Calculated properties

Q: What does DFT-r2SCAN give for orthorhombic Ca₂Cu₅N₃ (Amm2)?
A: The ρ_calc is 4.78 g/cc, the energy relative to the most stable decomposition products is 164 meV atom⁻¹, the cohesive energy is 4.03 eV atom⁻¹ and the density of states at the Fermi level is 0.15 per eV per atom.

Task: estimate the DFT-r2SCAN result for tetragonal InTaO (P4mm).
Answer: ρ_calc 9.94 g/cc, cohesive energy 5.81 eV atom⁻¹ and density of states at the Fermi level 0.33 per eV per atom

Task: estimate the r²SCAN+rVV10 result for orthorhombic La₂Zn₃P₄ (Pmc2₁).
Answer: ρ_calc 5.40 g/cc, energy relative to the most stable decomposition products 15 meV atom⁻¹, cohesive energy 4.05 eV atom⁻¹ and density of states at the Fermi level 0.03 per eV per atom

Task: estimate the DFT-r2SCAN result for orthorhombic K₃OsNb₂O₉ (Cmcm).
Answer: ρ_calc 5.68 g/cc, energy relative to the most stable decomposition products 2 meV atom⁻¹ and cohesive energy 5.62 eV atom⁻¹

Q: What does r²SCAN+U give for monoclinic iron(II) oxide (FeO) (C2/c)?
A: The ρ_calc is 5.67 g/cc.
In experiments on FeO (wüstite, Fm-3m), the density is 5.7 g/cm³.

Q: What does DFT-r2SCAN give for CuAu-ordered copper aluminum disulfide?
A: The ρ_calc is 3.50 g/cc and the cohesive energy is 4.31 eV atom⁻¹.
Experimentally, CuAlS2 (chalcopyrite, I-42d) has a density of 3.47 g/cm³.

Q: What does DFT-r2SCAN give for monoclinic BaSnMoO₆ (C2/m)?
A: The ρ_calc is 4.13 g/cc, the energy relative to the most stable decomposition products is 231 meV atom⁻¹ and the cohesive energy is 5.34 eV atom⁻¹.

Task: estimate the DFT-r2SCAN result for trigonal Hf₃ZrCrFeAl₆ (P3m1).
Answer: ρ_calc 7.32 g/cc, energy relative to the most stable decomposition products 15 meV atom⁻¹, cohesive energy 4.99 eV atom⁻¹ and density of states at the Fermi level 0.55 per eV per atom

Task: estimate the optB88-vdW result for cubic TiMnFeGa (F4̄3m).
Answer: ρ_calc 7.51 g/cc, energy relative to the most stable decomposition products 22 meV atom⁻¹ and density of states at the Fermi level 1.18 per eV per atom

Q: What does r²SCAN+rVV10 give for YAgTeS (P3m1)?
A: The ρ_calc is 5.42 g/cc and the cohesive energy is 4.57 eV atom⁻¹.

Task: estimate the r²SCAN+U result for CuTi2MoO6 (P-1).
Answer: ρ_calc 5.08 g/cc and energy relative to the most stable decomposition products 91 meV atom⁻¹

Q: What does DFT-r2SCAN give for monoclinic Sr₄CaSi₂ (C2/m)?
A: The ρ_calc is 2.99 g/cc, the cohesive energy is 3.06 eV atom⁻¹ and the density of states at the Fermi level is 0.364 per eV per atom.

Task: estimate the DFT-r2SCAN result for triclinic GaSiO₂ (P1).
Answer: ρ_calc 3.26 g/cc, energy relative to the most stable decomposition products 58 meV atom⁻¹, cohesive energy 5.50 eV atom⁻¹ and density of states at the Fermi level 0.07 per eV per atom

Q: What does r²SCAN+U give for orthorhombic CuFeSc₂O₅ (Pmma)?
A: The ρ_calc is 4.46 g/cc and the energy relative to the most stable decomposition products is 146 meV atom⁻¹.

Q: What does DFT-r2SCAN give for antipolar orthorhombic hafnium oxide?
A: The ρ_calc is 10.55 g/cc, the energy relative to the most stable decomposition products is 15 meV atom⁻¹ and the cohesive energy is 7.80 eV atom⁻¹.
Experimentally, HfO2 (phase not stated) has a density of 10.2 g/cm³ and a cohesive energy of 7.815 eV per atom (heats of formation).

Q: What does DFT-r2SCAN give for Pt3P2 (Cmcm) (no spin)?
A: The ρ_calc is 12.50 g/cc, the cohesive energy is 5.20 eV atom⁻¹ and the density of states at the Fermi level is 0.313 per eV per atom.

Q: What does r²SCAN+rVV10 give for triclinic Pb₃ZrO₅ (P1̄)?
A: The ρ_calc is 8.67 g/cc, the energy relative to the most stable decomposition products is 31 meV atom⁻¹ and the cohesive energy is 5.37 eV atom⁻¹.

Task: estimate the DFT-r2SCAN result for orthorhombic indium oxyfluoride (InOF) (Fddd).
Answer: ρ_calc 6.57 g/cc, energy relative to the most stable decomposition products -23 meV atom⁻¹ and cohesive energy 4.34 eV atom⁻¹
In experiments on it, the density is 6.6 g/cm³.

Task: estimate the DFT-r2SCAN result for monoclinic Ba₃La₂Sb₄ (C2/c).
Answer: ρ_calc 5.66 g/cc, energy relative to the most stable decomposition products 32 meV atom⁻¹ and cohesive energy 4.08 eV atom⁻¹

Q: What does DFT-HSE06 give for monoclinic Na₈CaIn₆TiS₁₆ (P2/m)?
A: The ρ_calc is 3.64 g/cc.

Task: estimate the DFT-r2SCAN result for monoclinic InTa₃N₆ (P2₁/m).
Answer: ρ_calc 11.58 g/cc, energy relative to the most stable decomposition products 229 meV atom⁻¹, cohesive energy 6.31 eV atom⁻¹ and density of states at the Fermi level 0.06 per eV per atom

Task: estimate the DFT-r2SCAN result for TiIrO4 (P2/c).
Answer: ρ_calc 8.03 g/cc, energy relative to the most stable decomposition products 118 meV atom⁻¹, cohesive energy 5.88 eV atom⁻¹ and density of states at the Fermi level 0.17 per eV per atom

Task: estimate the DFT-r2SCAN result for orthorhombic Ta₃CoB₃ (Cmcm).
Answer: ρ_calc 13.65 g/cc, energy relative to the most stable decomposition products 14 meV atom⁻¹, cohesive energy 7.49 eV atom⁻¹ and density of states at the Fermi level 0.27 per eV per atom

Task: estimate the DFT-r2SCAN result for orthorhombic Sr₃SnOSe₄ (Cmcm).
Answer: ρ_calc 4.07 g/cc, energy relative to the most stable decomposition products 189 meV atom⁻¹ and cohesive energy 4.18 eV atom⁻¹

Q: What does r²SCAN+rVV10 give for monoclinic Au₂O₃Se₃S (C2/m)?
A: The ρ_calc is 6.91 g/cc, the energy relative to the most stable decomposition products is -10 meV atom⁻¹ and the cohesive energy is 3.61 eV atom⁻¹.

Q: What does DFT-r2SCAN give for monoclinic Sc₅Si₂ (C2/m)?
A: The ρ_calc is 3.08 g/cc, the cohesive energy is 4.67 eV atom⁻¹ and the density of states at the Fermi level is 0.794 per eV per atom.

Task: estimate the DFT-r2SCAN result for hexagonal SrHf₂CoP₄ (P6₃mc).
Answer: ρ_calc 6.76 g/cc, energy relative to the most stable decomposition products 95 meV atom⁻¹, cohesive energy 5.20 eV atom⁻¹ and density of states at the Fermi level 0.33 per eV per atom

Q: What does DFT-r2SCAN give for orthorhombic BiGaO₃ (Pcca)?
A: The ρ_calc is 7.80 g/cc, the energy relative to the most stable decomposition products is 16 meV atom⁻¹ and the cohesive energy is 4.41 eV atom⁻¹.

Q: What does DFT-r2SCAN give for orthorhombic Gd₄O₅ (Pbca)?
A: The ρ_calc is 7.36 g/cc, the energy relative to the most stable decomposition products is 50 meV atom⁻¹ and the cohesive energy is 6.76 eV atom⁻¹.

Task: estimate the r²SCAN+U result for rhombohedral Sc₃GaO₆ (R3̄).
Answer: ρ_calc 4.39 g/cc

Task: estimate the DFT-r2SCAN result for LaB2 (P6/mmm).
Answer: ρ_calc 6.42 g/cc, cohesive energy 5.70 eV atom⁻¹ and density of states at the Fermi level 0.587 per eV per atom

Q: What does DFT-r2SCAN give for tetragonal Zr₂VSi (P4/nmm)?
A: The ρ_calc is 6.04 g/cc, the energy relative to the most stable decomposition products is 46 meV atom⁻¹, the cohesive energy is 5.75 eV atom⁻¹ and the density of states at the Fermi level is 0.76 per eV per atom.